Simulation summary

Crystal & Space group & System & Functional & Strain energy [meV per atom] & Mean in-plane stress (negative in compression) [GPa] \\
\hline
ordered SnS$_{0.5}$Se$_{0.5}$ & Amm2 & (001) plane strained biaxially by -1.5% & rev-vdW-DF2 & 4.820 & -2.012 \\